DFT results

## SiO2(101) (α-cristobalite, 4.9 single silanols/nm²), gain peak (mostly the antisymmetric C-H stretch of CH2 bonded to C and O) in the infrared difference spectrum (after less before, reacting groups only, field normal to the surface, 20 cm-1 line width) of the step O-H* + Hf(OEt)4 → O-Hf(OEt)3* + EtOH, 1.6 nm² cell
r2SCAN+rVV10 results
remark: not checked against measurements; the product may have lower forms
increase in I_IR per cell, reported as one line of the same peak amplitude: 18 km/mol